Simulation summary

Calculations on a surface Zr atom (bonded to 7 O, and to N of the adsorbate; 1.4 Å below the adsorbate-free surface's top heavy atom) beside the adsorbed product of the step O-H* + Ta(NMe2)5 → O-Ta(NMe2)4* + HNMe2 on (001)-oriented monoclinic ZrO2 after surface hydroxylation (7.5 × 10¹⁴ OH/cm² in bridging sites) (surface coverage 0.93 nm⁻²) with PBEsol ΔSCF on r²SCAN+rVV10 geometries (remark: its lab check passed, but had no case like this; the product may have lower forms; less sure for a transition metal in a compound) yield a core-level Zr 3d5/2 binding-energy shift (relative to the substrate's own line) of -0.03 eV.